Calculated properties

r2SCAN+rVV10 predicts that the Wulff shape of non-polar orthorhombic (Pbcn) HfO2 (with water at a chemical potential of -1.0 eV from a free molecule's energy at 0 K, built from the faces (001), (010), (011), (100), (101), (110), (111)) (remark: not checked against measurements) has an area share of the (110) faces of 41 %, an area share of the (111) faces of 33 %, an area share of the (100) faces of 4 %, an area share of the (001) faces of 17 %, an area share of the (010) faces of 0.0 % and an area share of the (011) faces of 0.0 %.
r2SCAN+rVV10 gives the Wulff shape of non-polar orthorhombic (Pbcn) Hf0.5Zr0.5O2 (with water at a chemical potential of -1.5 eV from a free molecule's energy at 0 K, built from the faces (001), (010), (011), (100), (101), (110), (111)) (remark: not checked against measurements) an area share of the (110) faces of 0.0 %, an area share of the (111) faces of 79 %, an area share of the (010) faces of 8 %, an area share of the (100) faces of 5 %, an area share of the (001) faces of 8 % and an area share of the (011) faces of 0.0 %.